Calculated properties

| formula | space group | system | functional | remark | result |
|---|---|---|---|---|---|
| Ga4AlP4Sb | Imm2, no. 44 | - | DFT-r2SCAN | without LO-TO splitting | top zone-centre optical mode 435 cm⁻¹ |
| indium gallium aluminum arsenide InGa2AlAs4 | P-42m, no. 111 | - | DFT-r2SCAN | - | lattice parameter a 5.774 angstrom; c 5.790 angstrom; density ρ 4.997 g/cc; average nearest-neighbor distance ⟨d_NN⟩ 2.486 angstrom |
| Na3TeO4Cl | P-43m, no. 215 | - | MACE-MPA-0 (machine-learned potential) | - | G_H 6.29 GPa; Young's modulus (Voigt–Reuss–Hill average) 17.58 GPa; elastic constant C11 42.97 GPa; elastic constant C12 21.66 GPa; elastic constant C44 4.35 GPa; Poisson's ratio (Voigt–Reuss–Hill average) 0.398 |
| AlBP2 | P3m1, no. 156 | uniaxial [1-100] strain of +0.5% | DFT-HSE06 | - | calculated direct gap E_g,dir 2.059 eV |